DFT results

r²SCAN+U predicts that NdAg7Mn7InF48 [P1] has a B0 of 29 GPa.

DFT-r2SCAN gives CaLaCoNiAl4 [P2_1/m] a B0 of 65 GPa.

DFT-r2SCAN predicts that TmAuS2 [R-3m] has a B0 of 66 GPa.

DFT-PBEsol gives Y2CdGa3Ge [P-3m1] a B0 of 74 GPa.

DFT-r2SCAN gives InW2O6 [Ima2] a B0 of 105 GPa.

DFT-r2SCAN gives GaAlO3 [R3c] a B0 of 244 GPa.

DFT-r2SCAN gives Sc5Hf5C2N8 [Cmmm] a B0 of 242 GPa.

r²SCAN+U+rVV10 gives Fe5O6 [P1] a B0 of 139 GPa.

DFT-r2SCAN predicts that CaMgCd2Te4 [I-4] has a B0 of 35 GPa.

r²SCAN+U predicts that La7Ni8HfO16(O2)8 [P1] has a B0 of 126 GPa.

DFT-r2SCAN predicts that InWO4F [C2/c] has a B0 of 30 GPa.

DFT-PBEsol gives Sn2BiTe [R-3m] a B0 of 51 GPa.

DFT-r2SCAN predicts that ordered W0.5Mo0.5O3 [P-1] has a B0 of 41 GPa.

DFT-r2SCAN gives Ta3Co2OsN [Fd-3m] a B0 of 284 GPa.

r²SCAN+rVV10 gives Sb3O4F7 [P2_1/m] a B0 of 37 GPa.

DFT-r2SCAN predicts that Pd5Te6 [P-31m] has a B0 of 77 GPa.

DFT-r2SCAN gives NaZr2TaN4 [R-3m] a B0 of 168 GPa.

DFT-r2SCAN gives tetragonal BaO2 a B0 of 77 GPa. When it is measured, the bulk modulus is 105 GPa.

DFT-r2SCAN predicts that Cs2CrO4 [Cmc2_1] has a B0 of 22 GPa.

r²SCAN+rVV10 gives Ba2HfSe4 [Cmce] a B0 of 53 GPa.

DFT-r2SCAN gives TiTe [P6_3/mmc] a B0 of 59 GPa.

r²SCAN+rVV10 predicts that MgIn4ON4 [Pmn2_1] has a B0 of 135 GPa.

DFT-r2SCAN predicts that Ba10(AsO4)6(O2) [P-3] has a B0 of 64 GPa.

DFT-r2SCAN predicts that Mg2PtGa [P6_3/mmc] has a B0 of 97 GPa.

DFT-r2SCAN gives Ta7In2C6 [P-3m1] a B0 of 224 GPa.

DFT (LDA) gives Pt2CuHg2 [Cmmm] a B0 of 162 GPa.

r²SCAN+D4 gives LaSiC6 [P2/m] a B0 of 132 GPa.

DFT-r2SCAN gives YSc2O4 [Cmcm] a B0 of 184 GPa.

r²SCAN+rVV10 predicts that Hg32Be7TcSe40 [P-4] has a B0 of 56 GPa.

DFT-r2SCAN predicts that SrY3Si4 [P2_1/m] has a B0 of 78 GPa.

r²SCAN+rVV10 gives Cu2Zn2Ge3I12 [P-1] a B0 of 17 GPa.

r²SCAN+rVV10 predicts that Ca3GeSe2S2 [Cm] has a B0 of 51 GPa.